Calculated properties

Q: What does HSE06 give for an isolated sheet of Al2S3?
A: The electron affinity is 3.4 eV.

Q: What does HISS+SOC give for the CsGaH4(100) surface (Pnma) (14.8 Å thick film)?
A: The electron affinity is 1.0 eV.

Q: What does r2SCAN give for a (010) slab of PbS2 (about 10 Å thick, with manganese in place of the outermost lead)?
A: The electron affinity is 4.6 eV.

Q: What does PBEsol give for the GdOCl(100) surface (P4/nmm) (5.8 Å thick film)?
A: The electron affinity is 3.0 eV.

Q: What does r2SCAN+rVV10 give for the HgZn4S2Te3(11-20) surface (R3m) (8.3 Å thick film)?
A: The electron affinity is 3.7 eV.

Task: estimate the PBEsol result for the Zn2ZrF8(100) surface (C2/m) (9.4 Å thick film).
Answer: electron affinity 3.4 eV

Task: estimate the HSE06@PBE result for a (010) slab of KCNS (thickness ≈ 13 Å).
Answer: electron affinity 1.4 eV

Q: What does PBEsol give for the FrZnAs(11-20) surface (P-6m2) (4.2 Å thick film)?
A: The electron affinity is 1.9 eV.

Q: What does r2SCAN give for the (001) surface of FeBi2F8 (C2/m) (8.8 Å film)?
A: The electron affinity is 1.9 eV.

Task: estimate the r2SCAN result for the LiF2H(10-10) surface (R-3m) (4.3 Å thick film).
Answer: electron affinity 1.5 eV

Q: What does r2SCAN give for the PbSnSTe(010) surface (Cm) (6.4 Å thick film)?
A: The electron affinity is 3.9 eV.

Task: estimate the MS2 result for an isolated sheet of PtS2 (P63mc) (layer count 1).
Answer: electron affinity 4.5 eV

Task: estimate the LDA result for the (001) surface of Cd3O2Cl2 (P21/c) (6.0 Å film).
Answer: electron affinity 5.1 eV

Task: estimate the r2SCAN+SOC result for the Cu2CdSiS4(100) surface (I-42m) (13.5 Å thick film).
Answer: electron affinity 5.1 eV

Task: estimate the WC result for the Cd2ZnSe3(10-10) surface (P31m) (6.3 Å thick film).
Answer: electron affinity 3.7 eV

Task: estimate the r2SCAN+D3(BJ) result for an isolated sheet of GaAlSe3 (Cmc21) (layer count 3).
Answer: electron affinity 4.0 eV